{"formula": "Ag5Se", "sg": "Cmmm", "xc": "r2SCAN", "remark": "metallic, and in good metals electrons carry most of the heat", "Pugh's ratio B/G": 4.29, "longitudinal sound velocity [km/s]": 3.51, "transverse sound velocity [km/s]": 1.48, "average speed of sound [km/s]": 1.68, "Debye characteristic temperature [K]": 190, "minimum phonon thermal conductivity [W/(m·K)]": 0.52}
{"formula": "Ta3Nb2Au2", "sg": "P-1", "xc": "r2SCAN", "real part of the dielectric constant at a wavelength of 633 nm": -8.2, "imaginary part of the dielectric constant at a wavelength of 633 nm": 27}
{"formula": "CaBi6O4(PO4)4", "sg": "P-1", "xc": "r²SCAN shifted to the HSE06 gap", "photon energy hν at the 1 per micron onset of direct absorption [eV]": 5.01, "calculated optical absorption onset relative to Eg [eV]": 0.07, "photon energy hν at the 10 per micron onset of direct absorption [eV]": 5.24, "α at 589 nm (direct transitions only) [per μm]": 0.00, "ideal solar cell efficiency for a 0.5 μm thick absorber with direct absorption only [%]": 0.0}
{"formula": "C26H10F2N4Se2", "sg": "P-1", "xc": "r2SCAN", "r2SCAN Eg w/o SOC [eV]": 0.41}
{"formula": "YMg2Ni", "sg": "Cmcm", "xc": "r2SCAN", "Y 4d orbital occupancy per atom": 2.5, "occupied Y 4d band centre relative to EF [eV]": -1.73, "Ni 3d orbital occupancy per atom": 9.0, "occupied Ni 3d band centre relative to EF [eV]": -1.69}
{"formula": "Y3TaO7", "sg": "Cmcm", "xc": "r²SCAN shifted to the HSE06 gap", "long-wavelength refractive index": 1.99, "electronic dielectric constant": 3.97, "n at 589 nm": 2.03, "birefringence Δn at long wavelengths": 0.054, "birefringence value (Δn) at λ = 589 nm": 0.060, "Abbe number": 40}
{"formula": "SrRu2Al2B", "sg": "P4/mmm", "xc": "r2SCAN", "color coordinate L*": 66, "CIELAB a*": 3, "CIELAB b*": -4, "CIELAB chroma": 5}
{"formula": "La3MgPt8", "sg": "R3m", "xc": "r2SCAN", "La 5d partial density of states at the Fermi level per eV per La atom": 0.34, "La 4f partial density of states at the Fermi level per eV per La atom": 0.060, "Pt 5d partial density of states at the Fermi level per eV per Pt atom": 0.30}